Within r²SCAN, static, by perturbation theory, SnP2S6 (space group R3, No. 146) is found to have a largest static d for like polarisations of 25.42 pm/V and a powder-averaged static d of 18.60 pm/V.
TiN3 (space group P4/nmm) was studied in r2SCAN, where its shear modulus equals 36 GPa and its Young's modulus equals 86 GPa.